r2SCAN+rVV10 predicts that Nb2NiSe5 [Cmcm] has a reflectance (450 nm) of 38 %, a reflectance (550 nm) of 37 %, a reflectance (633 nm) of 43 % and a reflectance (650 nm) of 44 %.